Within PET-OMAD-S (machine-learned potential), Cd2SbCl in R-3m (remark: without LO-TO splitting) is found to have a maximum zone-center phonon frequency (no LO-TO splitting) of 135 cm⁻¹. LiBiGe2O6 in P4/mmm (at 9 GPa) was studied in PBE (remark: without LO-TO splitting), where its maximum zone-center phonon frequency (no LO-TO splitting) equals 897 cm⁻¹.